{"compound": "α-cristobalite SiO2(101) with 4.9 single silanols per nm²", "system": "reaction O-SiHCl2* + H2O + H2O → O-SiHCl(OH)* + HCl + H2O (co-reactant's ligand exchange; following O-H* + SiHCl3 → O-SiHCl2* + HCl; the grafted Si is bonded to one O of the surface), 1.63 nm² cell", "method": "ωB97M-V//r2SCAN+rVV10 with a CCSD(T) cluster correction", "remark": "not checked against measurements", "co-adsorption energy of both molecules before reaction (negative if bound) [eV]": -1.18, "reaction energy (from the separated reactants to the separated products) [eV]": -0.37, "reaction energy (from the separated reactants to the adsorbed products, before desorption) [eV]": -1.10, "desorption energy of both gaseous products [eV]": 0.73}